Task: estimate the PBE+D3(BJ) result for Al₆SbP₂As₃ (P31m, trigonal) (remark: doubtful: it includes the strain energy of another functional's geometry).
Answer: energy of mixing from Al2PAs and Al2SbAs in the P3m1 structure -6.371 meV/atom